Calculated properties

According to GGA-PBEsol, rhombohedral cesium magnesium chloride CsMgCl$_{3}$ [R$\bar{3}$m] has a mean atomic volume of 27 Å^3/atom.
At the PET-OMat-S (machine-learned potential) level, Co3NiSi8 [C2/m] (+1.5% biaxial strain in the (100) plane) shows a mean atomic volume of 13 Å^3/atom.
According to MACE-MPA-0 (machine-learned potential), orthorhombic MgSiAs$_{2}$ [Pna2$_{1}$] has a mean atomic volume of 24 Å^3/atom.
At the GGA-PBEsol level, rhombohedral In$_{6}$GaSbAs$_{6}$ [R3m] (under 1 GPa) shows a mean atomic volume of 28 Å^3/atom.
According to GGA-PBE, rhombohedral nickel tin arsenide NiSnAs$_{2}$ [R3m] (uniaxial strain ε = -2% along [11$\bar{2}$0]) has a mean atomic volume of 23 Å^3/atom.
According to MACE-MPA-0 (machine-learned potential), monoclinic ordered Mg$_{0.5}$Cd$_{0.25}$Zn$_{0.25}$O [Pm] (+0.8% (001) biaxial strain) has a mean atomic volume of 13 Å^3/atom.
According to vdW-DF-cx, rhombohedral Ga$_{3}$SbTe$_{6}$ [R3m] has a mean atomic volume of 29 Å^3/atom.
At the r²SCAN level, trigonal ordered AgCl$_{0.5}$Br$_{0.5}$ [P3m1] shows a mean atomic volume of 29 Å^3/atom.